RPBE//rev-vdW-DF2 predicts that the reaction AlH(CH3)2* → Al(CH3)2* + H* on Al/Sc-terminated Al3Sc(111) precovered with 10.3 Sc per nm² (1.16 nm² cell) has an E$_{TS}$ − E(gas-phase reactant) of -1.63 eV. LAK on r2SCAN geometries predicts that an In atom (bonded to 6 O; 3.81 Å from the defect) at interstitial H (charge +1; as a hydroxyl; nearest metals In at 2.6 Å, In at 2.7 Å, In at 2.7 Å, In at 3.0 Å and In at 3.1 Å) in amorphous In-Ga-Zn oxide (In:Ga:Zn = 4:1:1) (remark: such values missed their lab check, which had only other elements; a learned potential made the glass) has a ¹¹⁵In quadrupolar coupling constant C_Q of -199 MHz. LAK on r2SCAN geometries predicts that an O atom (bonded to 2 In, 1 Ga and 1 Zn; to 2 In and 1 Ga without the defect; 2.94 Å from the defect) at an O vacancy holding two H (charge 0; as two H on metals; the missing O was bonded to 1 In, 1 Ga and 1 Zn; nearest metals Ga at 1.7 Å, Zn at 2.1 Å, In at 2.2 Å, Zn at 3.4 Å and Ga at 3.5 Å) in a-InGaZnO (In:Ga:Zn = 2:1:2) (remark: such values missed their lab check; a learned potential made the glass) has a ¹⁷O NMR quadrupolar coupling parameter C_Q of -2.80 MHz. LAK on r2SCAN geometries predicts that Y-substituted GaAs (F-43m, 1.56% Y occupancy on the Ga site, 3.4×10²⁰ cm⁻³) (periodically repeated neutral dopants, lattice constants fixed at the undoped r2SCAN values, no SOC) (remark: not checked against measurements) has a VBM energy of the doped crystal relative to the pristine VBM, after alignment at the host cores of -0.027 eV, a VBM spectral weight of 99 %, a VBM weight on Y of 1.6 %, a ΔE$_C$ on doping (host-core aligned) of 0.011 eV, a CBM spectral weight of 95 % and an Y character of the CBM of 0.1 %. r2SCAN gives the ($\mathrm{Ca_{Ga}}$ + $\mathrm{Be_{i}}$) complex in wurtzite gallium nitride (P6$_3$mc, no. 186) (charge state +1) (remark: such values missed their lab check) an initial-state N 1s core-level binding energy shift relative to the pristine crystal for an atom 0.4 Å from the defect center of 0.27 eV, an initial-state contribution to the N 1s XPS binding-energy shift from the pristine crystal, averaged over 2 atoms 3.0 Å from the defect centre of 1.06 eV, an initial-state N 1s core-level binding-energy shift relative to the perfect crystal (single atom 3.3 Å from the defect center, lower value of the 2 inequivalent sites at that distance) of -0.65 eV, an initial-state ΔE$_B$(N 1s) w.r.t. perfect crystal (one atom at r = 3.3 Å from defect center, higher-valued of 2 site types at this r) of 0.47 eV, an initial-state contribution to the N 1s XPS binding-energy shift from the pristine crystal, averaged over 2 atoms 3.5 Å from the defect centre of -0.78 eV and an initial-state N 1s core-level binding energy shift relative to the pristine crystal for an atom 4.5 Å from the defect center of 0.55 eV. RPBE//rev-vdW-DF2 predicts that the reaction Rh(MeCp)(chd)* + O* → Rh(cyclo[CH2CHCHCHCHCH])(MeCp)* + OH* on Rh(111) precovered with 7.6 O per nm² (1.57 nm² cell, chd: 1,3-cyclohexadiene) (remark: the layer has a lower arrangement that the search missed; the layer rearranges into a higher form than its reference, and a lower one may exist; the search may have missed a lower arrangement of the layer; it binds differently on the clean surface; the clean surface's cell may differ in width) has a change in transition-state energy from the clean surface, with both energies relative to the gas of -0.09 eV. r2SCAN + harmonic transition-state theory predicts that Ar hopping between interstitial positions in tungsten carbide (P$\bar{6}$m2, no. 187) (Ar on the C site with that C atom displaced, slowest direction (nearly isotropic)) (remark: not checked against measurements; the small cell strains the interstitial, raising its energy; the small cell strains the saddle, raising its energy; most of the impurity would be trapped at vacancies, so a measured diffusivity would be lower) has a log10 of the diffusion coefficient in m²/s at 100 °C of -47.1, a log10 of the diffusion coefficient in m²/s at 400 °C of -29.2, a log10 of the diffusion coefficient in m²/s at 800 °C of -21.0, a diffusion E$_a$ (local Arrhenius slope, 400 °C) of 2.96 eV and a base-10 logarithm of the Arrhenius prefactor for diffusion in m²/s at 400 °C of -7.0. rev-vdW-DF2 predicts that the decomposition of adsorbed Si$_3$H$_8$ to adsorbed SiH$_3$SiH$_2$SiH$_2$ and adsorbed H on silicon-terminated NbSi$_2$(10$\bar{1}$2) with 13.7 preadsorbed silicon atoms per square nanometer (in-plane cell area 1.53 nm²) (remark: not checked against measurements; the layer has a lower arrangement that the search missed) has a surface reaction energy ΔE, each adsorbate in its own cell of -0.89 eV. r2SCAN+rVV10 predicts that polar o-phase (Pca21) HfO$_2$(001) with IrAl(110) top and bottom contacts shorted together (8 cation planes thick, CsCl-type IrAl strained to fit the film, abrupt single-domain model, polarization counted from cubic fluorite, polarized from bottom to top, with one O moved from the film's outermost layer into the electrode at the top interface, one per 79 Å², neutral cell, planes counted from the interface that the polarization points away from) (remark: not checked against measurements) has a DOS(E$_F$) of cation plane 1 of 0.058 per eV per cation, a DOS(E$_F$) of cation plane 2 of 0.0023 per eV per cation, a DOS(E$_F$) of cation plane 3 of 0.00019 per eV per cation, a DOS(E$_F$) of cation plane 4 of 1e-05 per eV per cation, a DOS(E$_F$) of cation plane 5 of 2.5e-05 per eV per cation and a DOS(E$_F$) of cation plane 6 of 0.00030 per eV per cation. r2SCAN+rVV10 gives γ-InSe (R3m) with 2 % of the In atoms substituted by Cd, i.e. 3.4×10²⁰ Cd per cm³ (bulk layered crystal, periodic array of neutral dopants, site beside 3 Se and 1 In (in its layer's upper half, along z), at the undoped r2SCAN+rVV10 lattice, site symmetry 3m) (remark: not checked against measurements; another form is close in energy, and other methods may prefer it) a stress-free strain along c of -0.749 %, a linear strain transverse to c on releasing the cell constraint of 0.196 %, a dopant-induced linear strain normalized to dopant density of -3.51 Å3 and a calculated strain-only band gap change ΔE$_g$ on doping of -0.071 eV. PBEsol predicts that wz-ZnO with Hf and compensating vacancies on 2.08% and 2.08% of the cation lattice sites, respectively (fully relaxed, one Zn$_{46}$HfO$_{48}$ SQS, uniform switching through the layered hexagonal (P6_3/mmc) structure) (remark: not checked against measurements) has a switching barrier E$_b$ of 90.0 meV per formula unit, an energy of the switched state relative to the initial state, with the dopant sites unchanged of 0.0 meV per formula unit and a P$_s$ along c (ΔP/2) of 80.8 μC cm⁻². RPBE on rescaled r2SCAN geometries gives a free-standing 2.95 nm thick (001) film of NbAs (I41md) (20 atomic layers, unlike faces with the top one Nb-terminated, 300 K, current along the more conductive in-plane <100> axis) (remark: not checked against measurements) a width-normalised Sharvin conductance G$_{Sh}$/W of 7.62 G₀/nm, a G$_{ballistic}$/A of 0.199 ×10¹⁵ S/m², a ballistic conductance per unit area relative to bulk of 3.72, a conductivity relative to bulk at the same constant relaxation time of 2.83 and a ratio of majority-spin to total ballistic conductance of 48 %.